cubic Fe10AlB3 (iron aluminum boride) [Fm-3m]
functional: r2SCAN
formation energy: -0.12 eV per atom

orthorhombic La-Fe-Ga compound LaFe2Ga [Pmma]
functional: r2SCAN
formation energy: -0.25 eV per atom

tetragonal Ta3Mn3N (tantalum manganese nitride) [I4_1md]
functional: r2SCAN
resistivity times mean free path along worst axis: 90.7 ×10⁻¹⁶ Ω m²
spin polarisation of current: 53 %

monoclinic Cu3Te2 (copper telluride) [P2_1/m]
functional: r2SCAN
mean Bader basin volume (Cu): 13.0 Å³
mean Bader basin volume (Te): 30.1 Å³

steedeite (NaMn2H2Si3BO11)
functional: HSE06
calculated band gap: 4.54 eV

WRh2Pd [Pmmn]
functional: r2SCAN
quadrupole coupling size (Pd): 52.1 MHz
highest NQR line (Pd): 15.0 MHz

triclinic magnesium pyroborate
functional: r2SCAN
formation energy: -2.85 eV per atom

tetragonal K2Ag2TiS4 (potassium silver titanium sulfide) [P4_2/mcm]
functional: r2SCAN+rVV10
distance to the next valence band: 0.04 eV

rhombohedral Sc-Mg-Zn compound Sc3Mg3Zn2 [R3m]
functional: r2SCAN
electrons per atom (filled shells, Sc 3d): 2.2
band centre from the Fermi level (filled shells, Sc 3d): -1.28 eV
electrons per atom (filled shells, Zn 3d): 10
band centre from the Fermi level (filled shells, Zn 3d): -7.08 eV

orthorhombic Ca-Zn-Al compound Ca2Zn3Al5 [Ibam]
functional: r2SCAN
mean interband ε2 from 800 to 2500 nm: 21

Na2CrTi2S6 [C2/m]
functional: r2SCAN shifted to the HSE06 gap
calculated onset above band gap: 0.26 eV
onset of direct absorption at 10 per μm: 1.69 eV
direct absorption at 589 nm: 14 per μm
efficiency of an ideal solar cell 0.5 μm thick by direct absorption: 25.5 %

tetragonal Y-Sc-Ag compound YSc2Ag3 [P4/mmm]
functional: r2SCAN
mean Bader charge (Y): 1.57 e
mean Bader charge (Sc): 1.55 e
mean Bader charge (Ag): -1.55 e

beta-terbium metal
functional: r2SCAN
electrons per atom (filled shells, Tb 5d): 2.1
band centre from the Fermi level (filled shells, Tb 5d): -1.06 eV

triclinic MnAsO2 [P-1]
functional: r2SCAN+U
states at the Fermi level per eV per atom of its element (Mn 3d): 0.38
states at the Fermi level per eV per atom of its element (As 4s): 0.050
states at the Fermi level per eV per atom of its element (As 4p): 0.39
states at the Fermi level per eV per atom of its element (O 2p): 0.13

orthorhombic Mg-Ti-In compound Mg5TiIn2 [Amm2]
functional: r2SCAN
log moment slope with log volume: 0.96
hydrostatic bulk modulus: 52.2 GPa

rhombohedral Y-Pd-Ag compound Y3Pd7Ag2 [R-3m]
functional: r2SCAN
colour CIELAB (L*): 81
colour CIELAB (a*): 0.00
colour CIELAB (b*): 0.00
colour CIELAB (C*): 0.00

monoclinic manganese thiochromite [C2/m]
functional: HSE06
calculated band gap: 1.87 eV

orthorhombic K2GeP2 [Ibam]
functional: r2SCAN+rVV10
formation energy: -0.49 eV per atom

C12H8CuIN4 [P-1]
functional: r2SCAN+rVV10
volume: 11.8 Å³ per atom

monoclinic Fr2PbS3 (francium lead sulfide) [C2/m]
functional: r2SCAN+rVV10
electrons per atom (filled shells, Pb 6s): 1.4
band centre from the valence band top (filled shells, Pb 6s): -8.34 eV
electrons per atom (filled shells, Pb 6p): 1.9
electrons per atom (filled shells, S 3p): 4.9
band centre from the valence band top (filled shells, S 3p): -1.01 eV

tetragonal Zr2Co2Ir2ZnIn [P-4m2]
functional: r2SCAN
colour CIELAB (L*): 75
colour CIELAB (a*): -3
colour CIELAB (b*): 3
colour CIELAB (C*): 4

monoclinic Ag3SbBr2F6 [C2/m]
functional: r2SCAN
mean Bader basin volume (Ag): 22.3 Å³
mean Bader basin volume (Sb): 8.2 Å³
mean Bader basin volume (Br): 32.2 Å³
mean Bader basin volume (F): 14.9 Å³

Ni2Pd6Zn [Fmmm]
functional: r2SCAN
magnetisation: 0.29 T
spin polarisation at Fermi level: -64 %

tetragonal Zr-Mn-Pt compound ZrMn4Pt15 [P4/mmm]
functional: r2SCAN
calculated band gap: 0.00 eV

Ag2Cu2Cl5 [P21/m]
functional: r2SCAN+rVV10
hole mass (along b): 0.74 m_e
hole mass (at 9° from a): 2.8 m_e
hole mass (at 9° from the normal to the ab plane): 9.9 m_e

monoclinic Rh2SnAs (rhodium tin arsenide) [P2_1/m]
functional: r2SCAN
remark: metallic, and in good metals electrons carry most of the heat
bulk over shear modulus: 2.19
longitudinal sound speed: 5.08 km/s
transverse sound speed: 2.71 km/s
mean sound speed: 3.02 km/s
Debye temperature: 350 K
minimum lattice thermal conductivity: 0.88 W/(m K)

tetragonal Mn-Ni-Ir compound Mn3NiIr12 [P4/mmm]
functional: r2SCAN
resistivity times mean free path along worst axis: 11.8 ×10⁻¹⁶ Ω m²
spin polarisation of current: 10 %

monoclinic Sr4Bi6Se13 (strontium bismuth selenide) [P2_1/m]
functional: r2SCAN+rVV10
electron density of states mass: 0.40 m_e
effective density of conduction states at 300 K: 6.2e+18 per cm³
distance to the next conduction band: 0.17 eV
hole mass: 0.35 m_e
hole density of states mass: 0.54 m_e
effective density of valence states at 300 K: 1e+19 per cm³

Ba4Ag [I4/m]
functional: r2SCAN
magnetic moment: 0.00 μB per atom

monoclinic Mg-Zr-Zn compound MgZrZn11 [C2/m]
functional: r2SCAN
colour CIELAB (L*): 83
colour CIELAB (a*): -1
colour CIELAB (b*): -3
colour CIELAB (C*): 3

monoclinic Tl2TaBr4Cl2 [C2/m]
functional: r2SCAN+rVV10
electron density of states mass: 5.4 m_e
effective density of conduction states at 300 K: 3.1e+20 per cm³
distance to the next conduction band of its spin: 0.04 eV
hole mass: 4.0 m_e
hole density of states mass: 5.6 m_e
effective density of valence states at 300 K: 3.3e+20 per cm³

K4HgF6 [R-3c]
functional: r2SCAN
field gradient Vzz (F): 6.19 ×10²¹ V/m²
field gradient's asymmetry (F): 0.13